Relaxed structures from a DFT study of these cases:
- W on Ga's site with added H near the interface of amorphous HfO2 on amorphous InGaZnO4
- W on Ga's site near the interface of amorphous HfO2 on amorphous InGaZnO4

They can include metastable forms and reference structures, such as a clean host or a free molecule. Learned potentials proposed many of the starting structures, and made any amorphous part.

A periodic cell (Ga19HHf40In20O160WZn20, charge +4), relaxed in r2SCAN:
261
Lattice="11 0 0 0 11 0 0 0 26.3517" pbc="T T T"
O 7.931 1.09 0.077
O 6.062 8.437 0.141
In 1.725 9.329 0.297
O 4.419 5.742 0.447
O 5.206 0.141 0.53
Ga 0.825 4.365 0.733
O 3.451 8.286 0.7
O 10.329 5.599 0.841
Zn 5.227 2.086 1.041
In 9.602 2.131 0.952
O 0.191 7.957 1.17
O 7.646 9.808 1.544
O 7.178 5.452 1.628
Zn 6.95 7.502 1.617
In 1.888 1.062 1.939
In 9.692 9.536 1.908
In 4.865 9.588 1.859
O 0.747 10.295 1.912
O 0.714 2.845 1.987
O 1.807 5.383 2.027
Zn 7.265 0.628 2.069
O 3.642 2.201 2.239
Ga 8.986 5.523 2.198
In 3.624 6.613 2.196
O 6.584 2.441 2.435
O 8.741 7.451 2.353
O 9.206 3.691 2.637
Ga 0.657 6.816 2.556
O 9.248 0.884 2.687
Zn 6.157 4.265 2.793
O 5.331 7.747 2.822
Zn 2.941 3.825 2.929
O 3.23 10.481 2.859
O 2.02 7.843 3.194
O 5.858 10.87 3.419
O 4.524 4.913 3.502
Ga 1.675 9.647 3.604
Zn 4.268 0.994 3.722
O 10.437 5.949 3.663
Zn 8.132 2.48 3.841
In 0.079 3.869 3.779
O 10.27 9.271 3.98
O 1.24 0.616 4.117
In 9.043 7.586 4.546
In 10.191 0.374 4.576
O 1.963 3.975 4.627
O 7.576 5.946 4.595
In 5.72 7.08 4.763
Ga 6.816 10.325 4.857
O 3.637 6.71 5.084
O 7.197 8.585 5.075
O 8.165 0.601 5.231
O 10.186 2.638 5.172
O 6.86 3.163 5.171
O 3.74 1.792 5.426
O 2.096 9.443 5.482
In 3.616 4.676 5.633
Ga 7.228 4.758 5.954
In 2.041 0.632 6.091
Zn 5.455 2.123 6.079
Ga 2.946 7.967 6.162
O 5.937 0.052 6.348
O 5.556 5.433 6.454
O 9.848 7.543 6.523
O 10.987 10.75 6.471
Zn 0.347 8.807 6.716
O 4.681 8.426 6.806
Ga 10.653 3.079 6.887
Ga 7.754 1.002 7.021
O 8.32 4.913 7.446
O 0.08 4.768 7.467
O 1.759 7.438 7.45
Ga 4.824 10.121 7.456
O 1.021 1.949 7.576
Ga 9.766 6.085 7.586
O 9.207 2.186 7.713
O 3.17 4.302 7.742
O 6.468 2.188 7.753
Zn 5.439 6.897 7.751
O 3.14 10.793 7.826
O 8.476 10.633 8.034
Zn 1.722 5.646 8.174
In 10.431 0.442 8.354
O 7.067 7.247 8.744
O 0.542 9.568 8.832
Zn 2.205 2.69 8.862
In 7.864 3.406 8.909
In 7.662 9.117 9.047
O 5.794 10.289 9.051
Ga 4.378 4.407 9.248
O 4.47 6.299 9.339
Ga 2.314 9.953 9.282
Zn 5.573 1.333 9.432
O 10.155 6.7 9.362
O 4.05 2.568 9.592
O 3.619 8.773 9.925
O 6.172 4.433 9.982
Ga 10.793 8.367 10.023
O 2.193 5.478 10.15
O 10.116 0.956 10.296
O 7.189 1.899 10.287
In 6.297 6.519 10.587
Ga 3.091 7.061 10.572
O 9.156 9.093 10.583
O 2.279 0.075 10.712
O 1.491 2.691 10.736
O 8.908 3.972 10.68
Ga 4.978 9.796 10.726
Ga 9.595 5.677 10.815
O 1.288 8.011 11.059
In 8.398 0.61 11.296
O 5.051 0.463 11.423
Zn 0.659 0.83 11.408
O 6.268 8.645 11.361
In 3.414 1.772 11.582
Ga 1.669 4.331 11.579
O 8.161 6.486 11.649
Zn 6.865 3.357 11.655
O 10.969 5.143 11.913
H 2.714 10.032 11.898
O 3.49 3.905 12.047
O 4.483 6.691 11.971
In 8.385 8.456 12.517
In 9.78 3.261 12.567
O 2.962 9.37 12.616
O 0.167 9.925 12.576
O 7.939 2.112 12.847
O 10.777 1.528 13.017
Ga 4.463 5.101 12.951
O 8.164 10.49 12.991
O 6.252 4.509 13.109
W 1.14 8.434 13.069
O 1.961 6.724 13.221
Zn 5.375 8.05 13.207
O 10.487 7.534 13.308
O 2.656 1.098 13.421
O 1.156 3.864 13.599
Zn 7.698 5.868 13.822
O 7.112 7.681 13.945
Zn 10.063 10.879 13.908
O 9.327 4.733 13.957
Hf 0.349 5.686 14.116
Zn 3.348 10.374 14.274
Hf 7.172 1.032 14.507
Hf 1.305 2.046 14.537
O 5.336 2.062 14.71
O 4.415 5.321 14.773
O 1.52 8.862 14.792
O 4.438 8.49 14.864
Hf 5.917 3.915 15.327
O 8.7 0.051 15.4
O 0.488 0.281 15.489
O 10.473 2.646 15.528
O 7.729 2.679 15.588
O 5.913 10.796 15.615
O 1.774 5.87 15.703
O 7.318 5.312 15.828
O 10.271 6.001 15.837
Hf 3.566 6.907 15.784
O 2.528 2.57 16.015
Hf 9.236 4.224 16.078
O 3.172 10.809 16.111
Hf 4.476 1.329 16.545
Hf 9.835 1.072 16.62
Hf 5.846 8.99 16.57
Hf 1.305 9.82 16.816
O 7.59 8.2 16.93
O 5 3.464 16.971
O 5.151 7.009 16.997
O 2.495 7.978 17.229
O 10.832 8.279 17.172
O 0.118 4.222 17.413
Hf 0.626 6.401 17.36
Hf 1.999 3.413 17.766
Hf 7.129 6.118 17.843
O 8.632 4.722 17.885
O 10.594 10.674 17.859
O 5.81 1.208 18.055
Hf 9.111 8.851 18.194
O 9.359 2.064 18.27
O 3.469 2.106 18.408
O 5.175 9.48 18.378
O 2.224 5.32 18.478
O 2.257 10.352 18.455
O 8.083 10.562 18.575
O 1.012 2.183 18.943
O 6.054 4.984 18.954
Hf 5.335 3.103 19.098
O 8.276 7.211 19.145
Hf 3.418 8.565 19.1
Hf 10.113 3.809 19.242
O 10.718 6.069 19.244
Hf 9.742 0.504 19.721
O 1.501 7.989 19.736
Hf 6.423 0.25 19.838
Hf 2.614 0.842 19.839
O 9.943 9.161 20.024
O 6.94 2.399 20.148
O 3.866 6.946 20.22
O 8.732 4.713 20.404
Hf 1.581 6.001 20.362
O 4.651 1.236 20.466
O 3.247 9.903 20.65
O 0.599 0.215 20.703
O 4.374 3.852 20.75
O 0.593 4.187 20.739
O 9.792 2.299 20.757
Hf 9.324 6.575 20.879
O 8.186 0.208 21.012
Hf 0.659 9.191 21.197
O 6.045 9.869 21.438
O 2.375 2.061 21.491
Hf 7.669 3.545 21.696
Hf 4.553 5.683 21.745
O 0.156 7.064 21.748
O 8.038 7.795 21.846
Hf 0.474 2.399 21.897
O 6.525 5.247 22.075
O 2.466 5.861 22.15
Hf 4.235 2.362 22.36
Hf 4.221 9.368 22.412
Hf 7.966 9.733 22.414
O 2.135 8.723 22.614
O 10.121 9.533 22.645
O 8.924 5.506 22.773
O 4.111 0.298 22.931
O 6.264 2.487 22.884
O 5.031 7.435 22.926
O 8.836 2.845 23.224
O 4.161 4.282 23.246
O 0.608 0.878 23.48
Hf 7.261 6.7 23.477
Hf 1.529 7.006 23.516
O 0.49 3.475 23.567
O 8.54 0.094 24.039
O 7.2 8.753 24.085
Hf 9.706 4.431 24.348
O 3.305 2.162 24.374
Hf 10.436 10.462 24.444
Hf 7.419 1.981 24.548
O 6.154 0.353 24.619
O 0.084 6.053 24.598
O 4.014 9.329 24.574
O 2.965 6.397 24.749
O 5.871 5.903 24.808
O 0.632 8.661 24.935
Hf 4.163 0.321 24.993
Hf 1.225 2.086 25.028
O 8.506 6.385 25.15
Hf 3.967 4.368 25.232
Hf 4.6 7.462 25.351
O 8.187 3.665 25.508
O 5.53 3.145 25.804
Hf 7.296 10.036 25.8
O 10.713 3.325 25.929
Hf 10.142 7.29 25.872
O 9.299 9.256 25.912
O 10.848 0.792 25.978
O 2.234 3.738 26.055
O 2.403 0.402 26.178
Zn 6.801 4.842 26.185

A periodic cell (Ga19HHf40In20O160WZn20, charge +4), relaxed in r2SCAN:
261
Lattice="11 0 0 0 11 0 0 0 26.3517" pbc="T T T"
O 7.934 1.063 0.061
O 6.059 8.411 0.136
In 1.729 9.294 0.273
O 4.449 5.691 0.44
O 5.207 0.129 0.513
Ga 0.808 4.353 0.706
O 3.444 8.239 0.693
O 10.288 5.563 0.81
In 9.59 2.116 0.941
Zn 5.228 2.081 1.044
O 0.189 7.917 1.19
O 7.634 9.788 1.536
Zn 6.948 7.497 1.62
O 7.141 5.427 1.724
In 4.839 9.587 1.832
In 1.87 1.034 1.914
In 9.688 9.534 1.909
O 0.76 10.254 1.89
Zn 7.263 0.617 2.042
O 0.708 2.831 1.966
O 1.788 5.381 1.975
O 3.623 2.179 2.201
Ga 8.978 5.505 2.172
In 3.644 6.557 2.178
O 6.614 2.429 2.394
O 8.718 7.434 2.395
O 9.193 3.664 2.632
Ga 0.673 6.795 2.583
O 9.271 0.818 2.656
O 5.308 7.765 2.801
O 3.216 10.464 2.848
Zn 2.873 3.79 2.876
Zn 6.152 4.216 2.965
O 2.06 7.773 3.258
O 5.824 10.904 3.396
O 4.434 4.863 3.482
Ga 1.659 9.61 3.586
Zn 4.229 1.008 3.711
O 10.407 5.93 3.651
In 0.043 3.844 3.761
Zn 8.127 2.477 3.86
O 10.349 9.259 3.964
O 1.245 0.633 4.091
In 10.201 0.38 4.566
O 1.908 4.01 4.574
In 9.075 7.597 4.561
In 5.766 7.379 4.765
Ga 6.835 10.475 4.828
O 7.422 6.103 4.878
O 6.739 3.335 4.998
O 7.315 8.764 4.977
O 8.167 0.751 5.219
O 10.174 2.639 5.18
O 3.866 6.644 5.262
O 3.743 1.9 5.397
O 2.147 9.447 5.431
In 3.597 4.575 5.59
In 2.044 0.651 6.059
Zn 5.487 2.163 6.051
Ga 7.128 4.755 6.084
Ga 3.01 7.987 6.126
O 5.94 0.134 6.328
O 10.986 10.742 6.439
O 9.906 7.536 6.498
O 4.781 8.507 6.724
Zn 0.397 8.813 6.686
Ga 10.694 3.09 6.884
O 5.492 5.024 6.974
Ga 7.78 1.024 7.064
O 8.374 4.888 7.435
O 1.799 7.473 7.372
O 1.048 1.943 7.543
O 0.085 4.786 7.468
Ga 4.827 10.2 7.458
Ga 9.767 6.1 7.576
O 9.274 2.177 7.74
O 6.547 2.297 7.682
O 3.057 4.318 7.66
Zn 5.524 6.965 7.657
O 3.1 10.762 7.731
O 8.458 10.623 8.04
Zn 1.73 5.704 8.113
In 10.447 0.418 8.339
O 7.143 7.326 8.641
Ga 4.711 4.409 8.733
Zn 2.285 2.74 8.774
O 0.561 9.547 8.782
In 7.985 3.431 8.93
O 5.663 10.43 9.068
O 4.543 6.279 9.207
In 7.473 9.259 9.183
Ga 2.317 10.03 9.282
O 10.143 6.698 9.372
Zn 5.575 1.379 9.452
O 4.149 2.733 9.467
O 6.316 4.481 9.91
Ga 10.721 8.384 9.924
O 3.589 8.844 9.948
O 2.023 5.868 10.101
O 7.241 1.955 10.238
O 10.155 0.825 10.314
Ga 3.348 7.073 10.42
O 2.26 0.376 10.474
In 6.369 6.538 10.483
O 1.465 2.909 10.606
O 9.171 9.136 10.635
O 9.007 3.986 10.734
Ga 9.615 5.714 10.872
O 6.362 8.762 11.035
Ga 4.8 9.908 11.067
O 1.134 8.307 11.152
In 8.421 0.747 11.336
O 5.075 0.712 11.381
Zn 0.726 1.105 11.361
Ga 1.664 4.563 11.365
In 3.407 1.946 11.504
Zn 6.849 3.396 11.621
O 8.165 6.524 11.677
H 10.376 9.902 11.794
O 4.587 6.687 11.882
O 0.012 5.235 11.988
O 3.311 4.039 12.124
In 8.032 8.562 12.412
O 10.885 9.937 12.627
In 9.779 3.323 12.669
O 3.971 9.417 12.679
O 7.906 2.188 12.873
Ga 4.455 5.158 12.938
O 10.695 1.525 12.985
W 1.03 8.278 13.02
O 7.938 10.573 12.952
O 6.205 4.486 13.116
O 1.949 6.716 13.193
O 2.499 1.188 13.279
Zn 5.103 8.087 13.417
O 10.492 7.516 13.521
O 0.926 3.795 13.8
Zn 7.632 5.914 13.843
O 6.917 7.684 13.887
O 9.259 4.796 14.011
Zn 9.951 10.943 13.972
Zn 3.29 10.524 14.064
Hf 0.358 5.628 14.229
Hf 7.075 1.005 14.478
O 1.652 9.16 14.457
Hf 1.22 1.98 14.592
O 5.25 2.035 14.716
O 4.418 5.34 14.781
Hf 5.892 3.89 15.315
O 4.467 8.234 15.276
O 8.591 0.015 15.383
O 0.378 0.237 15.498
O 10.336 2.542 15.593
O 7.637 2.666 15.584
O 1.78 5.896 15.727
O 5.874 10.771 15.672
O 7.261 5.307 15.881
O 10.249 5.946 15.916
O 2.477 2.556 16.026
O 3.11 10.862 15.973
Hf 9.175 4.171 16.097
Hf 3.688 6.673 16.165
Hf 4.43 1.314 16.539
Hf 9.719 0.969 16.688
Hf 5.857 8.988 16.664
Hf 1.357 9.827 16.771
O 7.604 8.152 16.931
O 4.938 3.513 16.974
O 10.848 8.279 17.093
O 2.472 7.986 17.238
O 0.14 4.176 17.435
Hf 0.611 6.397 17.384
O 5.182 7.005 17.449
Hf 2.004 3.394 17.786
O 8.633 4.652 17.918
Hf 7.136 6.08 17.921
O 10.653 10.646 17.881
O 5.82 1.226 18.026
Hf 9.151 8.814 18.172
O 9.361 2.025 18.323
O 3.469 2.066 18.398
O 2.287 5.346 18.418
O 2.324 10.351 18.398
O 5.217 9.57 18.488
O 8.145 10.559 18.464
O 1.029 2.159 18.982
Hf 5.339 3.063 19.101
O 6.113 4.91 19.054
Hf 3.437 8.54 19.108
O 10.741 6.053 19.25
O 8.308 7.189 19.16
Hf 10.129 3.767 19.252
Hf 9.761 0.461 19.741
O 1.514 7.977 19.717
Hf 6.383 0.182 19.781
Hf 2.609 0.813 19.834
O 9.966 9.13 20.008
O 6.938 2.349 20.15
O 3.839 6.917 20.248
O 4.656 1.188 20.449
O 8.777 4.684 20.443
Hf 1.618 5.991 20.36
O 0.622 0.174 20.696
O 0.642 4.167 20.712
O 3.213 9.866 20.655
O 9.799 2.259 20.797
O 4.357 3.81 20.751
O 8.161 0.126 20.945
Hf 9.345 6.557 20.904
Hf 0.68 9.165 21.201
O 6.023 9.829 21.441
O 2.389 2.021 21.495
Hf 7.658 3.497 21.675
Hf 4.569 5.639 21.75
O 0.189 7.035 21.741
O 8.036 7.777 21.841
Hf 0.497 2.395 21.896
O 6.542 5.211 22.083
O 2.473 5.814 22.158
Hf 4.239 2.325 22.357
Hf 4.215 9.334 22.417
Hf 7.946 9.713 22.408
O 2.14 8.681 22.626
O 10.122 9.514 22.628
O 8.955 5.535 22.796
O 4.1 0.265 22.926
O 6.253 2.45 22.873
O 5.025 7.396 22.939
O 4.174 4.25 23.243
O 8.79 2.861 23.257
O 0.602 0.861 23.468
Hf 7.274 6.678 23.484
Hf 1.538 6.96 23.522
O 0.477 3.462 23.561
O 8.533 0.07 24.022
O 7.192 8.726 24.084
O 3.304 2.14 24.367
Hf 9.681 4.427 24.375
Hf 10.422 10.447 24.43
O 6.151 0.333 24.608
Hf 7.376 1.999 24.574
O 0.095 6.027 24.616
O 4.021 9.3 24.575
O 5.892 5.87 24.816
O 2.976 6.353 24.756
O 0.627 8.634 24.928
Hf 4.161 0.299 24.985
Hf 1.216 2.062 25.018
Hf 3.966 4.331 25.223
O 8.508 6.379 25.163
Hf 4.614 7.428 25.336
O 8.171 3.669 25.56
O 5.543 3.095 25.772
Hf 7.293 10.017 25.788
O 10.705 3.297 25.915
Hf 10.148 7.279 25.875
O 9.3 9.242 25.915
O 10.847 0.771 25.97
O 2.227 3.713 26.041
O 2.399 0.369 26.16
Zn 6.76 4.824 26.264

A periodic cell (Ga19HHf40In20O160WZn20), relaxed in r2SCAN:
261
Lattice="11 0 0 0 11 0 0 0 26.3517" pbc="T T T"
O 7.868 1.044 0.042
O 6.059 8.391 0.095
In 1.733 9.312 0.23
O 5.183 0.081 0.444
O 4.377 5.709 0.434
Ga 0.873 4.349 0.714
O 3.448 8.268 0.666
In 9.52 2.177 0.888
O 10.371 5.597 0.876
Zn 5.252 2.021 0.995
O 0.228 7.963 1.108
O 7.619 9.786 1.526
Zn 6.998 7.522 1.599
O 7.189 5.442 1.703
In 4.855 9.577 1.819
O 0.759 10.3 1.831
In 1.889 1.053 1.905
In 9.704 9.594 1.856
O 0.772 2.859 1.978
O 1.849 5.38 1.976
Zn 7.287 0.606 2.076
O 3.673 2.162 2.181
Ga 9.003 5.529 2.245
In 3.654 6.607 2.219
O 6.656 2.437 2.325
O 8.814 7.482 2.282
Ga 0.669 6.786 2.471
O 9.293 0.836 2.603
O 9.241 3.671 2.638
O 5.378 7.763 2.776
O 3.213 10.458 2.813
Zn 2.963 3.778 2.893
Zn 6.208 4.212 2.924
O 2.002 7.84 3.13
O 5.853 10.878 3.39
O 4.514 4.898 3.451
O 10.472 5.949 3.634
Ga 1.628 9.631 3.568
Zn 4.234 0.948 3.707
Zn 8.168 2.475 3.848
In 0.125 3.866 3.783
O 10.371 9.317 3.919
O 1.245 0.641 4.074
O 7.697 6.028 4.513
In 9.157 7.637 4.515
In 10.219 0.401 4.59
O 2.014 4.023 4.582
In 5.823 7.231 4.751
Ga 6.857 10.419 4.836
O 3.707 6.858 4.94
O 6.767 3.331 4.983
O 7.33 8.696 4.964
O 8.181 0.748 5.167
O 10.209 2.652 5.175
O 3.759 1.753 5.382
O 2.116 9.471 5.421
In 3.677 4.843 5.537
Ga 7.288 4.85 5.87
Zn 5.449 2.202 6.043
In 2.053 0.644 6.079
Ga 3.047 8.052 6.125
O 6.007 0.132 6.326
O 5.678 5.653 6.329
O 9.966 7.565 6.467
O 0.017 10.775 6.499
O 4.808 8.511 6.703
Zn 0.436 8.846 6.756
Ga 10.665 3.097 6.912
Ga 7.792 1.041 7.042
O 0.119 4.815 7.359
O 8.374 4.933 7.363
O 1.868 7.513 7.414
Ga 4.926 10.179 7.472
O 1.03 1.968 7.571
O 3.299 4.595 7.57
Ga 9.796 6.132 7.556
O 6.508 2.303 7.667
Zn 5.685 7.046 7.71
O 3.187 10.755 7.726
O 9.228 2.218 7.751
O 8.53 10.602 7.919
Zn 1.748 5.69 8.072
In 10.425 0.441 8.443
O 7.33 7.337 8.66
In 7.858 3.543 8.916
O 0.669 9.564 8.882
Zn 2.101 2.378 9.06
O 5.766 10.417 9.077
Ga 4.258 4.63 9.207
Zn 5.538 1.49 9.336
O 4.593 6.567 9.262
O 10.391 6.632 9.31
In 7.68 9.277 9.257
Ga 2.442 10.077 9.292
O 3.959 2.778 9.498
O 6.102 4.548 9.971
Ga 10.95 8.298 10
O 2.447 5.538 10.101
O 3.634 9.022 10.236
O 2.144 0.557 10.28
O 7.176 2.12 10.266
O 10.011 0.941 10.416
O 9.216 3.972 10.512
In 6.435 6.593 10.5
Ga 3.303 7.198 10.556
O 9.389 8.94 10.669
Ga 9.75 5.692 10.797
O 1.371 2.847 10.854
O 6.574 8.695 11.075
Ga 5.116 9.975 11.089
In 8.107 0.507 11.22
O 5.089 0.841 11.187
O 1.377 7.92 11.22
Zn 0.62 0.927 11.446
In 3.394 1.925 11.519
Ga 1.73 4.477 11.568
O 8.256 6.363 11.64
Zn 6.543 3.223 11.719
O 0.123 5.334 11.96
O 4.587 6.835 11.987
O 3.501 4.007 12.096
In 9.613 3.104 12.396
In 8.375 8.434 12.462
O 0.425 10.028 12.689
O 7.782 2.035 12.888
Ga 4.471 5.261 12.924
H 2.791 9.002 12.927
O 5.011 9.893 12.95
W 1.083 8.418 13.07
O 8.279 10.464 13.088
O 10.76 1.577 13.159
O 6.152 4.463 13.153
O 2.654 1.051 13.262
O 10.51 7.472 13.381
O 2.053 6.653 13.528
Zn 5.498 8.159 13.475
O 1.259 3.838 13.615
Zn 7.78 5.708 13.669
O 9.421 4.524 13.937
O 7.222 7.523 13.874
Zn 10.064 10.861 13.907
Zn 3.518 10.404 13.995
Hf 0.301 5.532 14.144
Hf 1.418 2.037 14.479
Hf 7.321 0.909 14.661
O 4.261 5.464 14.775
O 1.544 8.659 14.897
O 5.566 2.187 15.111
O 4.616 8.195 15.263
Hf 5.678 4.167 15.416
Hf 2.985 7.034 15.386
O 0.546 0.253 15.465
O 8.833 10.863 15.509
O 7.354 5.139 15.618
O 8.35 2.351 15.697
O 5.989 10.78 15.775
O 2.827 2.548 15.873
O 0.029 2.769 15.91
O 1.664 5.521 15.903
O 10.216 5.965 15.859
O 3.222 10.686 15.91
Hf 9.162 4.235 16.187
Hf 4.435 1.176 16.545
Hf 9.926 1.148 16.588
Hf 5.78 8.971 16.762
Hf 1.211 9.75 16.762
O 7.457 7.995 16.953
O 2.332 7.826 17.18
O 10.727 8.232 17.171
O 5.401 4.28 17.348
Hf 1.731 3.361 17.48
Hf 0.536 6.385 17.464
O 10.841 4.323 17.653
O 10.486 10.614 17.833
O 8.282 4.622 17.947
O 5.002 7.35 17.859
O 5.79 1.441 18.037
Hf 6.712 6.081 18.168
Hf 8.979 8.73 18.172
O 9.277 1.97 18.312
O 3.426 2.282 18.276
O 2.268 10.307 18.312
O 5.068 9.884 18.487
O 2.069 5.143 18.578
O 7.932 10.399 18.565
O 0.979 2.005 18.674
Hf 3.496 8.488 19.024
Hf 5.182 3.193 19.154
O 8.076 7.171 19.229
Hf 9.801 3.761 19.314
O 10.55 6.129 19.32
Hf 6.281 0.239 19.746
Hf 9.642 0.404 19.663
Hf 2.518 0.85 19.7
O 5.806 5.288 19.714
O 1.617 7.786 19.708
O 9.939 8.977 19.979
O 6.81 2.481 20.154
O 4.523 1.257 20.371
Hf 1.354 5.774 20.394
O 8.594 4.757 20.533
O 0.498 0.169 20.611
O 4.234 7.581 20.646
O 2.967 9.922 20.604
O 0.379 4.045 20.735
O 9.662 2.192 20.774
O 4.143 3.815 20.793
O 8.073 0.172 20.929
Hf 9.229 6.657 20.939
Hf 0.75 9.127 21.071
O 2.24 2.009 21.392
O 5.96 9.904 21.427
Hf 4.654 5.707 21.6
Hf 7.504 3.514 21.74
O 0.131 7.021 21.76
Hf 0.352 2.244 21.888
O 7.891 7.819 21.862
O 2.526 5.927 21.994
Hf 4.101 2.325 22.326
O 6.5 5.189 22.284
Hf 4.158 9.215 22.254
Hf 7.88 9.771 22.397
O 2.063 8.681 22.604
O 10.063 9.549 22.564
O 4.006 0.21 22.83
O 6.133 2.405 22.866
O 8.944 5.636 22.86
O 5.076 7.374 23.081
O 4.136 4.285 23.213
O 8.679 2.901 23.272
O 0.591 0.814 23.446
O 0.384 3.401 23.524
Hf 1.514 6.96 23.471
Hf 7.232 6.715 23.564
O 8.503 0.103 24.003
O 7.24 8.753 24.11
O 3.246 2.108 24.287
Hf 9.67 4.421 24.366
Hf 10.381 10.416 24.381
O 6.108 0.296 24.544
O 3.949 9.255 24.502
Hf 7.277 1.997 24.593
O 0.075 6.019 24.605
O 2.941 6.337 24.704
Hf 4.11 0.232 24.863
O 5.88 5.823 24.882
O 0.599 8.621 24.881
Hf 1.19 2.057 25.004
Hf 4 4.346 25.183
O 8.472 6.333 25.261
Hf 4.574 7.413 25.326
O 8.228 3.599 25.637
O 5.563 3.045 25.707
Hf 7.255 10.023 25.786
O 10.777 0.804 25.911
O 10.738 3.342 25.923
Hf 10.139 7.273 25.881
O 9.289 9.249 25.903
O 2.252 3.689 25.996
O 2.369 0.386 26.098
Zn 6.86 4.853 26.257
